Within MACE-MPA-0 (machine-learned potential), Cu$_2$CdGeSe$_3$Te [Cm] (+0.5% uniaxial strain along [010]) is found to have a lowest optical phonon frequency at Γ (imaginary shown as negative) of 45.60 cm^-1.
Within MACE-MPA-0 (machine-learned potential), the Sr-Ag-Zn compound Sr$_2$AgZn [Fm$\bar{3}$m] is found to have a lowest optical phonon frequency at Γ (imaginary shown as negative) of 51.44 cm^-1.
Within r2SCAN+D3(BJ), TiMoS3Se [P3m1] is found to have a lowest optical phonon frequency at Γ (imaginary shown as negative) of 29.92 cm^-1.
ThCdNAs [R$\bar{3}$m] (-0.75% uniaxial strain along [11-20]) was studied in SevenNet-0+D3(BJ) (machine-learned potential), where its lowest optical phonon frequency at Γ (imaginary shown as negative) equals 56.03 cm^-1.
Within HSEsol, the Sc-Rh-Ni-Hg compound ScRhNiHg [F$\bar{4}$3m] is found to have a lowest optical phonon frequency at Γ (imaginary shown as negative) of 145.7 cm^-1.
ZrPt$_2$SSe$_5$ [P3m1] was studied in r2SCAN+D3(BJ), where its lowest optical phonon frequency at Γ (imaginary shown as negative) equals 24.97 cm^-1.
ordered ZnS$_{0.4}$Se$_{0.6}$ [Imm2] was studied in PBEsol, where its lowest optical phonon frequency at Γ (imaginary shown as negative) equals 54.64 cm^-1, its average electronic part of the relative permittivity equals 6.874 and its polarization-averaged long-wavelength refractive index equals 2.622.
Within r2SCAN, the strontium chromium niobium oxide Sr$_2$CrNbO$_6$ [C2/m] (at 6 GPa) (remark: not the ground state) is found to have a lowest optical phonon frequency at Γ (imaginary shown as negative) of 42.11 cm^-1.
ordered Ta$_{0.75}$Nb$_{0.25}$W$_{0.5}$Mo$_{0.5}$ [Pmm2] was studied in PET-OMat-S (machine-learned potential), where its lowest optical phonon frequency at Γ (imaginary shown as negative) equals 103.0 cm^-1.
Within SevenNet-0 (machine-learned potential), Ba2TiTaO6 [Fm-3m] is found to have a lowest optical phonon frequency at Γ (imaginary shown as negative) of 108.0 cm^-1.
Within PET-OMAD-S (machine-learned potential), Cu2InGaSe2Te2 [C2] (-1.5% biaxial strain in the (001) plane) is found to have a lowest optical phonon frequency at Γ (imaginary shown as negative) of 47.78 cm^-1.
Within r2SCAN, the lithium thallium iodide Li$_2$TlI$_3$ [P$\bar{4}$m2] is found to have a lowest optical phonon frequency at Γ (imaginary shown as negative) of 17.89 cm^-1, an average electronic part of the relative permittivity of 3.936 and a polarization-averaged long-wavelength refractive index of 1.984.
Within PET-MAD-S 1.6 (machine-learned potential), NbPt3 [P4/mmm] is found to have a lowest optical phonon frequency at Γ (imaginary shown as negative) of 77.95 cm^-1.
Within rev-vdW-DF2, Sn$_2$TaSe$_4$Te$_2$ [C2/m] is found to have a lowest optical phonon frequency at Γ (imaginary shown as negative) of -59.19 cm^-1.
Within PBEsol, NiZrF6 [Fm-3m] (-1.5% biaxial strain in the (001) plane) is found to have a lowest optical phonon frequency at Γ (imaginary shown as negative) of -75.90 cm^-1.
Within PET-MAD-S 1.6+D3(BJ) (machine-learned potential), MgCdSi2As4 [I-4] is found to have a lowest optical phonon frequency at Γ (imaginary shown as negative) of 68.08 cm^-1, a direction-averaged lattice contribution to the thermal conductivity at 300 K of 11.10 W/m·K, an in-plane (⊥ c) lattice thermal conductivity at 300 K of 11.45 W/m·K, a phonon thermal conductivity along the c-axis at 300 K of 10.39 W/m·K and an orientation-averaged phonon thermal conductivity at 300 K for isotopically pure material of 11.32 W/m·K.